IPSr2 [#166], Na substitutional on Sr by r2SCAN, against HSE06's band edges => donor transition level below the conduction band minimum 2.05 eV, defect acceptor level above the valence band edge 0.69 eV, deepest defect level measured from the nearest band edge 0.69 eV, peak emission energy Eem of the defect 1.30 eV, classical energy barrier to non-radiative capture at the defect 1.24 eV
Zn2TiO4 [Pnma], interstitial H by r2SCAN, against HSE06's band edges => donor transition level below the conduction band minimum 1.09 eV, deepest defect level measured from the nearest band edge 1.09 eV, defect formation energy of the +1 hydrogen interstitial at the valence band edge with respect to gaseous H2 -2.20 eV
Al2GeO5 [#9], interstitial F by r2SCAN, against HSE06's band edges => donor transition level below the conduction band minimum 3.52 eV, defect acceptor level above the valence band edge 2.51 eV, deepest defect level measured from the nearest band edge 2.51 eV
BiORb3 [#8], interstitial H by r2SCAN+rVV10, against HSE06's band edges => donor transition level below the conduction band minimum 0.78 eV, defect acceptor level above the valence band edge 0.46 eV, deepest defect level measured from the nearest band edge 0.46 eV, ΔE_form(H_i, q = +1) at the VBM 0.51 eV
Al2SbAs [P-4m2], interstitial H by r2SCAN+rVV10, against HSE06's band edges => donor transition level below the conduction band minimum 0.77 eV, defect acceptor level above the valence band edge 0.56 eV, deepest defect level measured from the nearest band edge 0.56 eV, ΔE_form(H_i, q = +1) at the VBM 1.32 eV
Ca2O3Sr [#139], interstitial Ru by r2SCAN, against HSE06's band edges => donor transition level below the conduction band minimum 2.04 eV, defect acceptor level above the valence band edge 3.96 eV, deepest defect level measured from the nearest band edge 2.27 eV
LiNd3SiS7 [P63], P on S's site by r2SCAN, against HSE06's band edges (remark: 4f levels left out) => donor transition level below the conduction band minimum 1.99 eV, dopant acceptor ionization energy EA − EV 0.97 eV, deepest defect level measured from the nearest band edge 0.97 eV
chalcopyrite As2BeSi, interstitial H by r2SCAN+rVV10, against HSE06's band edges => donor transition level below the conduction band minimum 0.83 eV, defect acceptor level above the valence band edge 0.82 eV, deepest defect level measured from the nearest band edge 0.82 eV, ΔE_form(H_i, q = +1) at the VBM 1.37 eV
Be2C [Fm-3m], interstitial H by r2SCAN, against HSE06's band edges => donor transition level below the conduction band minimum 0.38 eV, defect acceptor level above the valence band edge 1.54 eV, deepest defect level measured from the nearest band edge 0.38 eV, ΔE_form(H_i, q = +1) at the VBM 2.16 eV
InLi3O3 [#148], interstitial H by r2SCAN+rVV10, against HSE06's band edges => donor transition level below the conduction band minimum 0.18 eV, defect acceptor level above the valence band edge 4.65 eV, deepest defect level measured from the nearest band edge 0.18 eV, defect formation energy of the +1 hydrogen interstitial at the valence band edge with respect to gaseous H2 -2.62 eV
BeSc2Te4 [Pnma], interstitial H by r2SCAN+rVV10, against HSE06's band edges => donor transition level below the conduction band minimum 0.83 eV, defect acceptor level above the valence band edge 0.39 eV, deepest defect level measured from the nearest band edge 0.39 eV, ΔE_form(H_i, q = +1) at the VBM 1.36 eV
BeMg2S3 [#36], P substitutional on S by r2SCAN, against HSE06's band edges => donor transition level below the conduction band minimum 3.73 eV, defect acceptor level above the valence band edge 1.90 eV, deepest defect level measured from the nearest band edge 1.90 eV, acceptor-related emission peak energy 2.45 eV, classical energy barrier to non-radiative capture at the defect 2.71 eV